DFT results

Ag2HgSnTe4 in I-42m
functional: r2SCAN+rVV10
computed VBM–CBM gap: 0.00 eV

Cd₃TeS₂ in #43
functional: r2SCAN+rVV10
computed VBM–CBM gap: 1.18 eV

YTi₀.₁₂₅V₀.₈₇₅O₃ in #62, random mixed crystal
functional: HSE
computed VBM–CBM gap: 1.07 eV

NiAlTe in R3m
functional: r2SCAN+rVV10
computed VBM–CBM gap: 0.00 eV

AgInTe0.75Se1.25 in I-42d, random alloy
functional: HSE
computed VBM–CBM gap: 0.89 eV

Cu2CdSiSeS3 in Pmn21, random alloy
functional: HSE
computed VBM–CBM gap: 2.13 eV

Cu2Cd0.25Mg0.75SiSe4 in Pmn21, random alloy
functional: HSE
computed VBM–CBM gap: 1.95 eV

Sr₃V₀.₂₅Ti₁.₇₅O₇ in #139, random mixed crystal
functional: HSE
computed VBM–CBM gap: 2.60 eV

AgIn₀.₉Al₀.₁O₂ in #166, random mixed crystal
functional: HSE
computed VBM–CBM gap: 1.70 eV

Cd2ZnTe3 in Cc
functional: r2SCAN+rVV10
computed VBM–CBM gap: 1.34 eV

Pa₂CCl₂ in #166
functional: r2SCAN+rVV10
computed VBM–CBM gap: 0.00 eV

As₀.₄₆₇Sb₁.₅₃₃Te₃ in #166, random mixed crystal
functional: HSE
computed VBM–CBM gap: 0.48 eV